H interstitial in low-density amorphous InGaZnO4 (5.53 g/cm³), 168-atom sample no. 4 | r²SCAN + transition-state theory (remark: a learned potential made the glass; the activation energy is too high, to judge by measurements; corrected for the glass's own relaxation) | activation energy of the defect's diffusivity (charge +1, 100 to 400 °C) 1.32 eV | log10 of the diffusivity's Arrhenius prefactor in cm²/s (charge +1, 100 to 400 °C) -1.6
substitutional N on the O site in amorphous In-Ga-O (In:Ga = 1:1) | HSE06 (relaxed in HSE06) (remark: a learned potential made the glass; not checked against measurements, and a related check on crystals missed) | standard deviation over sites of the transition level (+1/-1) 0.36 eV | standard deviation over sites of the transition level (+1/0) 0.56 eV | standard deviation over sites of the transition level (0/-1) 0.35 eV | standard deviation over sites of the transition level above valence band (+1/-1) 0.36 eV | standard deviation over sites of the transition level above valence band (+1/0) 0.58 eV | standard deviation over sites of the transition level above valence band (0/-1) 0.32 eV